| formula | space group | system | theory | remark | result |
|---|---|---|---|---|---|
| Ta2C | P-3m1 | interstitial F, most stable site, F next to 4 Ta, F taken from F2 gas | PBEsol on rescaled r2SCAN geometries | not checked against measurements | solution energy E_sol excluding zero-point energy -0.85 eV; solution energy including r2SCAN zero-point energy -0.78 eV |
| α-cristobalite SiO2(101) with 4.9 single silanols per nm² | - | C atom (in a molecule with no bond to the surface; bonded to H, 2 C and Hf; one of 10 alike) of intact adsorbed HfCp2Me2, coverage 0.61 per nm² | PBEsol ΔSCF on r2SCAN+rVV10 geometries | not checked against measurements | core-level C 1s binding-energy shift (relative to C bonded to H, 2 C and Hf in gaseous HfCp2Me2) -0.41 eV |
| amorphous InGaO_x (In/Ga = 1/1) | - | O atom (bonded to 1 In and 2 Ga; 3.51 Å from the defect) at interstitial H (charge +1; as a hydroxyl; nearest metals In at 2.7 Å, In at 2.7 Å, In at 2.8 Å, Ga at 3.0 Å and Ga at 3.4 Å) | HSE06 on r2SCAN geometries | such values missed their lab check; a learned potential made the glass; the sign means little, as η is near 1 | oxygen-17 quadrupolar coupling C_Q 4.43 MHz |
| homogeneous gas reaction in which MoCl4 oxidatively adds GeH4 to afford MoH(GeH3)Cl4 | - | - | ωB97X-D3(BJ) | - | reaction entropy ΔS_r (298 K, 1 bar) -146.1 J/(mol K); ΔZPE_rxn 9.0 kJ/mol |
| amorphous GaZnO_x (Ga/Zn = 1/1) | - | Ga atom (with a share of the trapped electrons; neighbours O at 1.93, 1.93 and 1.96 Å; nearest metal Zn at 2.38 Å; 4.32 Å from the defect) at interstitial H (charge -1; as a hydroxyl; nearest metals Ga at 2.3 Å, Zn at 2.4 Å, Zn at 2.6 Å, Zn at 2.7 Å and Zn at 2.9 Å) | LAK on r2SCAN geometries | such values missed their lab check; a learned potential made the glass; metals trap two of the electrons | C_Q (e²qQ/h) of ⁷¹Ga -26.7 MHz; η (EFG) 0.69 |
| the aqueous equilibrium [Mo(OH)4(H2O)2] + C2H4O2 ⇌ [Mo(C2H3O2)(OH)3(H2O)2] + H2O | - | ligand, in any protonation state: acetate | ωB97M-V/SMD//B3LYP-D4 with no outer waters | not checked against measurements, and ωB97M-V/SMD's mean absolute error on binding constants is 9.3 log units | decimal logarithm of the equilibrium constant K at 25 °C 5.3; standard free energy of reaction (ΔG°_r, 25 °C) -30.3 kJ/mol |
| Al(CH2CHCH2)(C2H5)* → Al(C2H5)* + CH2CHCH2* on Al-terminated NiAl(100) | - | - | optB88-vdW//rev-vdW-DF2 | this method puts whole depositions too far uphill | ΔE of reaction with adsorbates at infinite separation -0.79 eV |
| ordered Ga0.875Al0.125As | F-43m | substitutional phosphorus on the aluminum site (PAl), atomically ordered alloy | DFT-HSE06 | spin-orbit coupling matters here, and is left out | (2+/1+) defect level above the top of the valence band 0.74 eV; (2+/1+) defect level below the bottom of the conduction band 0.75 eV; (1+/0) defect level above the top of the valence band 1.07 eV; (1+/0) defect level below the bottom of the conduction band 0.42 eV |
| antipolar o-HfO2 (Pbca) with 6.25% Sc cation substitution compensated by 1.56% vacancies on the O sublattice | - | epitaxially strained to the (111) plane of the polar phase at -2% biaxial strain, in its own lowest-energy orientation, single Hf30Sc2O63 SQS | DFT-PBEsol | not checked against measurements | pseudocubic lattice parameter, shortest axis 4.963 Å; pseudocubic lattice parameter b_pc, with a_pc ≤ b_pc ≤ c_pc 5.022 Å; longest pseudocubic lattice constant 5.182 Å |
| wurtzite AlN | P63mc | Si on Al's site next to Zn on Al's site, charge +1, spin 1/2, about C1 symmetry, nucleus: Al with 4 N at 1.87 to 1.91 Å, 1.91 Å from the atom with the most spin | r2SCAN on HSE06 geometries | - | quadrupole coupling constant C_Q(²⁷Al) 4.67 MHz; net spin within the atom's Voronoi cell -0.004 electrons |
| amorphous In-Ga-Zn oxide (In:Ga:Zn = 2:1:3) | - | Zn atom (bonded to 4 O and 1 H; to 5 O without the defect; 1.78 Å from the defect) at an O vacancy with one H 2.6 Å away (charge -1; as H on metal; the missing O was bonded to 3 In and 1 Zn; the metals nearest to the vacant site are In at 1.8 Å, Zn at 2.3 Å, In at 2.3 Å, In at 2.6 Å and Zn at 2.8 Å) | HSE06 on r2SCAN geometries | such values missed their lab check; a learned potential made the glass; it may ionize in a larger cell; metals trap two of the electrons, and in HSE06 such forms are almost never as stable as charge +1 | ⁶⁷Zn quadrupolar coupling constant C_Q 18.1 MHz |
| monoclinic zirconium dioxide | P21/c | substitutional technetium on the zirconium site (TcZr), charge -3, spin 1, about C1 symmetry, nucleus: O with 1 Tc at 1.98 Å and 2 Zr at 1.99 to 2.11 Å, 1.98 Å from the atom with the most spin | DFT-HSE06 | this charge is never the stable one; the ground state is unsure | smallest-magnitude principal value of the ¹⁷O hyperfine tensor -3.86 MHz; intermediate-magnitude principal value of the ¹⁷O hyperfine tensor 4.19 MHz; largest-magnitude principal value of the ¹⁷O hyperfine tensor -7.63 MHz; core-polarization contribution to the ¹⁷O isotropic hyperfine coupling constant 4.32 MHz |
| amorphous InZnO_x (In/Zn = 5/1) | - | In atom (with a share of the trapped electrons; neighbours O at 2.10, 2.15, 2.19, 2.33 and 2.60 Å; nearest metal In at 3.10 Å; 1.85 Å from the defect) at an O vacancy (charge 0; the missing O was bonded to 3 In; nearest metals In at 1.7 Å, In at 1.8 Å, In at 2.1 Å, In at 3.5 Å and In at 3.8 Å) | LAK ΔSCF on r2SCAN geometries | not checked against measurements; a learned potential made the glass; it may ionize in a larger cell | indium 3d core-level binding energy minus its mean value in the film without defects -0.30 eV |
| reactant-side complex (gas-phase ligand exchange, InF3 + GeH4 → InHF2 + GeH3F) | - | S = 0 | ωB97M-V//ωB97X-D3(BJ) | not checked against measurements | H_rel (298 K, separated reactants as zero) -32.2 kJ/mol |
| boron phosphide | F-43m | Mn_B substitutional defect at a 30° Shockley partial with P core, Burgers vector 1/6⟨112⟩, line along ⟨110⟩, glide plane (111), core structure: glide set, with its core atoms paired along the line, one defect per 12.8 Å of line | DFT-r2SCAN | this method missed its lab check in Si | dislocation binding energy for a Fermi level 0.15 eV above the valence band maximum, positive if attractive 1.62 eV; dislocation binding energy for a Fermi level 1.15 eV above the valence band maximum, positive if attractive 2.23 eV |
| amorphous In-Ga oxide (In:Ga = 1:5) | - | In atom (bonded to 5 O; to 4 O without the defect; 3.99 Å from the defect) at interstitial H (charge -1; as H on metal; nearest metals Ga at 1.7 Å, In at 1.8 Å, Ga at 2.3 Å, In at 2.8 Å and Ga at 3.6 Å) | LAK on r2SCAN geometries | such values missed their lab check, which had only other elements; a learned potential made the glass; usually not the lowest form at this charge | quadrupole coupling constant C_Q of ¹¹⁵In 249 MHz |
| single Cu atom adsorbed on a pseudomorphic Ni bilayer on Ru(0001) | - | - | transition-state theory on PBEsol | not checked against measurements; the search for paths was incomplete; the adatom is metastable, as it's lower once it enters or rearranges the surface; a saddle lies slightly off the traced path; it's partly embedded in the top layer; the added element's arrangement is assumed; the prefactor is assumed, and may be tenfold off; only a scale, as the barrier is under 3 kT | Γ_ex per path for adatom exchange with a surface atom at 400 °C 3e+11 s⁻¹ |
| rock-salt magnesia | - | substitutional lead on the magnesium site (PbMg), charge +2, atom: Mg with 6 O at 2.04 to 2.17 Å, 3.1 Å from the defect | PBEsol ΔSCF on r2SCAN geometries | such values missed their lab check, which had only other elements; the frozen core may make Mg's shifts 10 to 20% too large | Mg 2p XPS chemical shift relative to the defect-free host 0.87 eV |
| O at an interstitial site in amorphous Ga-Zn oxide (Ga:Zn = 2:1 at. ratio) | - | at a site where it rests at charge 0 as a peroxide ion, with O bonded to Ga at 1.95 Å, Zn at 2.03 Å, Ga at 2.03 Å, and O bonded to Ga at 1.99 Å, Zn at 2.22 Å, Fermi level at the conduction band minimum, against ½O2 | DD-PBE0 | a learned potential made the glass; not checked against measurements, and a related check on crystals missed; one site in one model | formation energy at charge 0 1.47 eV |
| gaseous MoO2H(iPr-amd) | - | name: (N,N'-diisopropylacetamidinato)hydridodioxomolybdenum | binary-encounter-Bethe (BEB) theory on Hartree-Fock orbitals with an ωB97M-V threshold | not checked against measurements | total ionisation cross section σ_ion for 10 eV electrons 0.229 Å²; total ionisation cross section σ_ion for 12 eV electrons 0.585 Å²; total ionisation cross section σ_ion for 15 eV electrons 2.21 Å²; total ionisation cross section σ_ion for 20 eV electrons 8.08 Å²; total ionisation cross section σ_ion for 30 eV electrons 17.7 Å²; total ionisation cross section σ_ion for 50 eV electrons 26.6 Å² |
| amorphous HfO2 with 6.7 OH per nm² | - | surface O atom (bonded to Hf, and to Hf of the adsorbate; 0.3 Å below the adsorbate-free surface's top heavy atom) beside the adsorbed product of the step O-H* + O-Hf(NMe2)3* → (O)2Hf(NMe2)2* + HNMe2 (earlier: Hf(NMe2)4 binds at O-H and loses NMe2 as HNMe2), coverage 0.84 per nm² | PBEsol ΔSCF on r2SCAN+rVV10 geometries | its lab check passed, but had no case like this; one small patch, and a learned potential made the glass; the product may have lower forms | O 1s BE (vs. E_vac of the adsorbate-free surface, one-point calibration to experiment) 534.25 eV; oxygen 1s core-electron binding energy shift (ΔCEBE) from the same level in the substrate -0.27 eV |
| clean Cu2O(111) slab | - | surface Cu atom (bonded to O, and to O of the adsorbate; 0.6 Å below the adsorbate-free surface's top heavy atom; one of 2 alike) beside reacted hexafluoroacetylacetone (enol) (split into C5HF6O2 (on Cu) and H (on O)), at a coverage of 0.81/nm² | HSE06 ΔSCF on r2SCAN+rVV10 geometries | its lab check passed, but had no case like this; another termination may be more stable; the surface is metastable, as it has a lower form; includes a rearrangement of the slab; its calibration, in a metal, may not carry over; other products may be lower; less sure for a transition metal in a compound | Cu 2p3/2 BE (vs. E_vac of the adsorbate-free surface, one-point calibration to experiment) 937.77 eV |
| the reaction Rh(EtCp)(cod)* → Rh(cyclo[C(CHCH3)CHCHCHCH])(cod)* + H* on Rh(211) precovered with 7.9 NH per nm² | - | 1.78 nm² cell, cod: 1,5-cyclooctadiene | RPBE//rev-vdW-DF2 | the reactant is unbound in this method, so this means little | activation barrier relative to the adsorbed reactant 0.59 eV |
| 2H-tungsten diselenide | - | substitutional niobium on the tungsten site next to a selenium-site vacancy (NbW–VSe), 2H polytype, experimental lattice constants, charge state -1 | DFT-r2SCAN | - | Se Bader charge averaged over 2 atoms located 4.1 Å from the center of the defect -0.57 e; W Bader charge averaged over 2 atoms located 4.2 Å from the center of the defect 1.06 e |
| added carbon atom in amorphous Ta4N | - | multi-cell average, minimum-energy site | DFT-r2SCAN | a most stable site has a host atom moved to another place, and a lower one may have been missed; a learned potential made the glass | carbon–host closest-approach distance 2.14 Å; N_c of C 6 |
| In diffusion along the coincidence interface of Cu(111) with Ti-terminated TiN(111) | - | matched at 4:3 surface cells, rotated by 30°, TiN strained by -2.4% and -2.4% | DFT-PBEsol | the same calculation in r2SCAN missed its lab check; an idealized interface; may depend on the cell's width | ΔE of the In interstitial or interstitialcy vs. the most stable In configuration there 3.53 eV |
| Co/Si-terminated CoSi2(110) with adsorbed CoI2 | - | - | rev-vdW-DF2 | this method missed its lab check | surface binding energy of the adsorbate, E_b (negative if bound) -4.04 eV; formation energy with Co(s), HI(g) and H2(g) as reference states -2.96 eV |
| amorphous InZnO_x (In/Zn = 1/2) | - | O atom (bonded to 1 In and 3 Zn; 3.31 Å from the defect) at an O vacancy holding one H (charge +1; as H on metal; the missing O was bonded to 2 In and 2 Zn; nearest metals Zn at 2.0 Å, In at 2.1 Å, Zn at 2.1 Å, In at 2.5 Å and Zn at 2.9 Å) | LAK on r2SCAN geometries | such values missed their lab check; a learned potential made the glass | oxygen-17 quadrupolar coupling C_Q -1.65 MHz |
| amorphous InZnO_x (In/Zn = 1/3) | - | Zn atom (bonded to 4 O; to 5 O without the defect; 3.69 Å from the defect) at an O vacancy with one H 3.0 Å away (charge -1; as H on metal; the missing O was bonded to 1 In and 3 Zn; the metals nearest to the vacant site are Zn at 1.4 Å, Zn at 1.5 Å, In at 2.1 Å, Zn at 2.5 Å and Zn at 3.2 Å) | DFT-r2SCAN | not checked against measurements; a learned potential made the glass; it may ionize in a larger cell; metals trap two of the electrons, and in HSE06 such forms are almost never as stable as charge +1; without the cell's charged background, about 0.2 eV higher per unit of positive charge; with the core hole its sign may differ | initial-state Zn 1s core-level shift (CLS) from the mean Zn binding energy in the defect-free film 0.26 eV; initial-state zinc 1s core-electron binding energy minus that of the same atom without the defect -0.09 eV |
| diffusion of the pair of substitutional Si and a vacancy on Ta sites along the (10-12) twin boundary in WC-type TaN | - | - | DFT-PBEsol | not checked against measurements; not relaxed in its magnetic state | energy of the defect at the boundary minus that of the same defect in bulk TaN -0.84 eV |
| Al_Si–H complex near the interface between SiO2 and the polar faces of 4H-SiC | - | 5.9 Å deep in 4H-SiC, interface 1, Si-face (0001) 4H-SiC/SiO2 | DFT-HSE06 | one site in one model; not checked against measurements | passivation reaction energy E_r w.r.t. H2 molecules, with the Fermi energy at the centre of the 4H-SiC band gap (negative values exothermic) 1.06 eV |
| amorphous In-Ga-Zn oxide (In:Ga:Zn = 4:1:1) | - | O atom (bonded to 2 In and 1 Ga at 1.79 to 2.15 Å), defect-free, quenched sample 6 | HSE06 on r2SCAN geometries | such values missed their lab check; a learned potential made the glass | oxygen-17 quadrupolar coupling C_Q 4.69 MHz |